[r²SCAN] CaNaP (space group P4/nmm): D_calc = 2.27 g cm⁻³, decomposition energy (negative if stable) = 36 meV/atom, cohesive energy = 3.14 eV atom⁻¹
[r²SCAN] CTi3 (space group P3m1): cell volume per atom = 14.3 Å^3/atom
[r²SCAN] VCr2C2 (space group Cmcm), no spin: D_calc = 6.52 g cm⁻³, cohesive energy = 5.49 eV atom⁻¹, N(E_F) = 0.705 per eV per atom
[r²SCAN] BSc9 (space group R-3m): cell volume per atom = 23.2 Å^3/atom
[r2SCAN+rVV10] Br5Ga3 (space group Cm): heat of formation = -0.76 eV atom⁻¹
[r2SCAN+rVV10] MnWSiS6 (space group P21/m): magnetic moment per atom = 0.00 μ_B/atom
[r²SCAN] Au2InScSnTh (space group I-4): elastic shear modulus = 41 GPa, elastic modulus = 108 GPa
[r2SCAN+rVV10] CdCu3S5Sb (space group C222): magnetic moment per atom = 0.00 μ_B/atom